Simulation summary

Calculations on Rb2PuBr4F2 (space group C2/m, No. 12) with r²SCAN+rVV10 shifted to the HSE06 gap yield a long-wavelength limit of the optical refractive index n∞ of 1.77, a high-frequency dielectric constant of 3.13, an index of refraction at 589 nm of 1.83, a Δn(λ → ∞) of 0.158, a 589 nm birefringence of 0.219 and an E_onset (direct absorption, α = 1/μm) of 2.51 eV.
Calculations on EuGd2O4 (space group Fd-3m, No. 227) with r²SCAN shifted to the HSE06 gap yield a long-wavelength limit of the optical refractive index n∞ of 2.06, a high-frequency dielectric constant of 4.25, an index of refraction at 589 nm of 2.27, an E_onset (direct absorption, α = 1/μm) of 2.25 eV, a calculated onset energy in excess of the band gap Eg of 0.17 eV and an E_onset (direct absorption, α = 10/μm) of 2.64 eV.
With r²SCAN+rVV10 shifted to the HSE06 gap, we obtain for K2MgBr2Cl2 (space group I4/mmm) a long-wavelength limit of the optical refractive index n∞ of 1.68, a high-frequency dielectric constant of 2.81, an index of refraction at 589 nm of 1.70, a Δn(λ → ∞) of 0.016, a 589 nm birefringence of 0.017 and an Abbe no. of 42.
Calculations on Cu2O(PO4) (space group Pnnm, No. 58) with r²SCAN shifted to the HSE06 gap yield a long-wavelength limit of the optical refractive index n∞ of 2.79, a high-frequency dielectric constant of 7.78, an index of refraction at 589 nm of 3.15, a Δn(λ → ∞) of 0.752, a 589 nm birefringence of 2.867 and an E_onset (direct absorption, α = 1/μm) of 1.58 eV.
With r²SCAN shifted to the HSE06 gap, we obtain for CsZnAlF6 (space group Imma, No. 74) a long-wavelength limit of the optical refractive index n∞ of 1.45, a high-frequency dielectric constant of 2.10, an index of refraction at 589 nm of 1.46, a Δn(λ → ∞) of 0.002, a 589 nm birefringence of 0.002 and an Abbe no. of 110.
With r²SCAN+rVV10 shifted to the HSE06 gap, we obtain for Sr4BiSbO (space group Cmcm, No. 63) a long-wavelength limit of the optical refractive index n∞ of 2.76, a high-frequency dielectric constant of 7.64, an index of refraction at 589 nm of 3.33, a Δn(λ → ∞) of 0.088, a 589 nm birefringence of 0.181 and an E_onset (direct absorption, α = 1/μm) of 1.65 eV.
Calculations on ErBiCl6 (space group C2, No. 5) with r²SCAN+rVV10 shifted to the HSE06 gap yield a long-wavelength limit of the optical refractive index n∞ of 1.91, a high-frequency dielectric constant of 3.64, an index of refraction at 589 nm of 1.96, a Δn(λ → ∞) of 0.062, a 589 nm birefringence of 0.069 and an Abbe no. of 24.
Calculations on NaTl2ScCl6 (space group P2_1/c, No. 14) with r²SCAN+rVV10 shifted to the HSE06 gap yield a long-wavelength limit of the optical refractive index n∞ of 1.90, a high-frequency dielectric constant of 3.60, an index of refraction at 589 nm of 1.94, a Δn(λ → ∞) of 0.007, a 589 nm birefringence of 0.008 and an Abbe no. of 28.
Calculations on K3BiBr6 (space group P2_1/c, No. 14) with r²SCAN shifted to the HSE06 gap+SOC yield a long-wavelength limit of the optical refractive index n∞ of 1.91, a high-frequency dielectric constant of 3.67, an index of refraction at 589 nm of 2.02, a Δn(λ → ∞) of 0.009, a 589 nm birefringence of 0.010 and an Abbe no. of 10.
Calculations on PbMgO3 (space group R3c, No. 161) with r²SCAN shifted to the HSE06 gap yield a long-wavelength limit of the optical refractive index n∞ of 2.23, a high-frequency dielectric constant of 4.99, an index of refraction at 589 nm of 2.47, a Δn(λ → ∞) of 0.103, a 589 nm birefringence of 0.154 and an E_onset (direct absorption, α = 1/μm) of 2.21 eV.
With r²SCAN+rVV10 shifted to the HSE06 gap, we obtain for C18H12BrNO3 (space group P1, No. 1) a long-wavelength limit of the optical refractive index n∞ of 1.80, a high-frequency dielectric constant of 3.25, an index of refraction at 589 nm of 1.86, a Δn(λ → ∞) of 0.222, a 589 nm birefringence of 0.253 and an Abbe no. of 18.
Calculations on Ag3AuSe2 (space group R32, No. 155) with r²SCAN shifted to the HSE06 gap yield a long-wavelength limit of the optical refractive index n∞ of 3.24, a high-frequency dielectric constant of 10.5, an index of refraction at 589 nm of 3.85, a Δn(λ → ∞) of 0.406, a 589 nm birefringence of 0.688 and an E_onset (direct absorption, α = 1/μm) of 1.22 eV.
With r²SCAN+rVV10 shifted to the HSE06 gap, we obtain for C14H18N4O2 (space group P-1, No. 2) a long-wavelength limit of the optical refractive index n∞ of 1.75, a high-frequency dielectric constant of 3.07, an index of refraction at 589 nm of 1.81, a Δn(λ → ∞) of 0.364, a 589 nm birefringence of 0.449 and an Abbe no. of 15.
With r²SCAN shifted to the HSE06 gap+SOC, we obtain for α-uranium oxytetrafluoride a long-wavelength limit of the optical refractive index n∞ of 1.65, a high-frequency dielectric constant of 2.73, an index of refraction at 589 nm of 1.68, a Δn(λ → ∞) of 0.044, a 589 nm birefringence of 0.045 and an Abbe no. of 35.
Calculations on Y2(CO3)2(C2O4)·2H2O (space group Cmcm) with r²SCAN+rVV10 shifted to the HSE06 gap yield a long-wavelength limit of the optical refractive index n∞ of 1.56, a high-frequency dielectric constant of 2.44, an index of refraction at 589 nm of 1.57, a Δn(λ → ∞) of 0.046, a 589 nm birefringence of 0.050 and an Abbe no. of 57.
With r²SCAN+rVV10 shifted to the HSE06 gap, we obtain for K2Zn2Te2S (space group C2/m, No. 12) a long-wavelength limit of the optical refractive index n∞ of 2.33, a high-frequency dielectric constant of 5.45, an index of refraction at 589 nm of 2.51, a Δn(λ → ∞) of 0.120, a 589 nm birefringence of 0.190 and an E_onset (direct absorption, α = 1/μm) of 2.70 eV.
With r²SCAN shifted to the HSE06 gap, we obtain for Sr4PdO6 (space group R-3c, No. 167) a long-wavelength limit of the optical refractive index n∞ of 2.11, a high-frequency dielectric constant of 4.44, an index of refraction at 589 nm of 2.20, a Δn(λ → ∞) of 0.026, a 589 nm birefringence of 0.028 and an Abbe no. of 16.
With r²SCAN shifted to the HSE06 gap, we obtain for AgAlGe2O6 (space group C2/c) a long-wavelength limit of the optical refractive index n∞ of 1.71, a high-frequency dielectric constant of 2.93, an index of refraction at 589 nm of 1.74, a Δn(λ → ∞) of 0.025, a 589 nm birefringence of 0.024 and an Abbe no. of 43.
With r²SCAN shifted to the HSE06 gap, we obtain for SrAg2GeSe2S2 (space group C2, No. 5) a long-wavelength limit of the optical refractive index n∞ of 2.54, a high-frequency dielectric constant of 6.43, an index of refraction at 589 nm of 2.75, a Δn(λ → ∞) of 0.203, a 589 nm birefringence of 0.288 and an E_onset (direct absorption, α = 1/μm) of 2.44 eV.
With r²SCAN shifted to the HSE06 gap, we obtain for CaPb3Cl4F4 (space group P4mm, No. 99) a long-wavelength limit of the optical refractive index n∞ of 1.99, a high-frequency dielectric constant of 3.96, an index of refraction at 589 nm of 2.04, a Δn(λ → ∞) of 0.081, a 589 nm birefringence of 0.091 and an Abbe no. of 29.
Calculations on Bi2AmO4I (space group P4/mmm, No. 123) with r²SCAN shifted to the HSE06 gap yield a long-wavelength limit of the optical refractive index n∞ of 2.33, a high-frequency dielectric constant of 5.44, an index of refraction at 589 nm of 2.42, a Δn(λ → ∞) of 0.099, a 589 nm birefringence of 0.119 and an E_onset (direct absorption, α = 1/μm) of 3.19 eV.
Calculations on Cs2N2Te (space group R-3m, No. 166) with r²SCAN+rVV10 shifted to the HSE06 gap yield a long-wavelength limit of the optical refractive index n∞ of 2.06, a high-frequency dielectric constant of 4.25, an index of refraction at 589 nm of 2.40, a Δn(λ → ∞) of 0.009, a 589 nm birefringence of 0.074 and an E_onset (direct absorption, α = 1/μm) of 2.47 eV.
With r²SCAN shifted to the HSE06 gap+SOC, we obtain for Rb2UZrO6 (space group Fm-3m, No. 225) a long-wavelength limit of the optical refractive index n∞ of 2.06, a high-frequency dielectric constant of 4.23, an index of refraction at 589 nm of 2.12, an Abbe no. of 22, an E_onset (direct absorption, α = 1/μm) of 3.55 eV and a calculated onset energy in excess of the band gap Eg of 0.08 eV.
Calculations on YNi(SO4)(OH)3 (space group Pnma, No. 62) with r²SCAN+U shifted to the HSE06 gap yield a long-wavelength limit of the optical refractive index n∞ of 1.69, a high-frequency dielectric constant of 2.87, an index of refraction at 589 nm of 1.71, a Δn(λ → ∞) of 0.018, a 589 nm birefringence of 0.019 and an Abbe no. of 65.